Crystal  Case  Method  Remark  Result
H2O adsorbed on Ru(0001) precovered with 3.1 Me-amd per nm²  1.59 nm² cell, Me-amd: N,N'-dimethylacetamidinate  rev-vdW-DF2  this method missed its lab check on clean surfaces  ΔE$_{ads}$ (negative for stable adsorption) -0.45 eV
O_i near the interfaces of ZrO$_{2}$ with a SiO$_{2}$ interlayer on Si(001)  d = 0.9 Å into a-SiO$_{2}$ from interface #1, Si(001) (upper face)/SiO$_{2}$, CN = 2 (to Si) for q = +1, CN = 2 (to Si) for q = -2  DFT-HSE06  one site in one model; shallow levels aren't counted; the defect moves or rebonds away from this site; its depth differs with its charge  equilibrium charge state for any Fermi level position in the Si gap -2 e
clean (110) surface of tungsten  Br atom (bonded to H, and to 2 W of the surface) of intact adsorbed HBr, surface coverage 0.88 nm⁻²  r2SCAN+rVV10  at best metastable, as a reacted form is lower  Br–H bond length 1.48 Å; distance from Br to the nearest surface W atom 2.74 Å; longest adsorbate–surface Br–W bond 2.78 Å; z coordinate relative to the highest non-hydrogen atom of the slab without adsorbate 2.4 Å
beta-CSi  ruthenium replacing silicon, net magnetization 1 μB (q = +1), 0 μB (q = 0)  HISS  such values missed their lab check  emission bandwidth at 0 K for electron capture by a center of charge +1 0.36 eV; 0 K emission peak width (FWHM) for capture of a VBM hole by the 0 charge state 0.35 eV